Calculated properties

Ba-Zn-Cd compound Ba$_2$ZnCd (space group P4/mmm, tetragonal); HSE06 hybrid DFT; energy of formation -0.22 eV per atom
NbTe2Br2 (space group P-1); r2SCAN+D3(BJ); energy of formation -0.79 eV per atom
Mn2CoGa (space group F-43m); WC (remark: doubtful: it includes the strain energy of another functional's geometry); energy of formation 0.02 eV per atom
SrAg2SiS3Se (space group P1); r2SCAN+SOC; energy of formation -1.00 eV per atom
strontium copper germanide (SrCuGe) (space group I4$_1$md, tetragonal); DFT (PBEsol); energy of formation -0.41 eV per atom
Y2Co3Al (space group R-3m); AM05; energy of formation -0.29 eV per atom
ZrTiPt2Si2 (space group P-4m2); DFT (PBEsol); energy of formation -1.01 eV per atom
cesium rubidium iridium selenide (CsRb$_2$Ir$_3$Se$_6$) (space group Cm, monoclinic); optB88-vdW (remark: doubtful: it includes the strain energy of another functional's geometry); energy of formation -0.63 eV per atom
Hf2Ti2N3 (space group I4/mmm); MACE-MPA-0 (machine-learned potential); energy of formation -1.62 eV per atom
Zr-Pt-Ga compound Zr$_4$PtGa (space group I422, tetragonal); HSE06 hybrid DFT; energy of formation -0.65 eV per atom
VWIrNi (space group Pmmm); HSE06 hybrid DFT; energy of formation -0.27 eV per atom
Cs$_4$KNaAt$_6$ (space group C2/m, monoclinic); PET-MAD-S 1.6 (machine-learned potential) (remark: doubtful: it relaxed to a cell whose proportions differ from the given one's by over 8%); energy of formation -1.54 eV per atom
potassium lithium tin telluride (K$_2$Li$_2$SnTe$_4$) (space group C222, orthorhombic); r2SCAN meta-GGA; energy of formation -0.93 eV per atom
lanthanum ruthenium carbide (LaRuC$_2$) (space group Amm2, orthorhombic); DFT-LDA (remark: doubtful: it includes the strain energy of another functional's geometry); energy of formation -0.15 eV per atom
MgSbS2Cl (space group C2/m); DFT (PBEsol); energy of formation -1.03 eV per atom
Eu$_4$MgSe$_2$Te$_3$ (space group R3m, rhombohedral); MACE-MPA-0 (machine-learned potential); energy of formation -1.65 eV per atom